DFT results

Zr3V3O (No. 227) was studied in r²SCAN, where its shear modulus equals 59 GPa and its Young's modulus equals 154 GPa.
K2NaGaH2F4 (No. 139) was studied in r2SCAN+rVV10, where its net magnetic moment equals 0.0 μB per atom.
Within r²SCAN, a (111) slab of In9O8 (No. 225) is found to have a surface energy of 0.5 J/m².
Within r2SCAN+rVV10, P4Se3 (No. 11) is found to have a net magnetic moment of 0.0 μB per atom.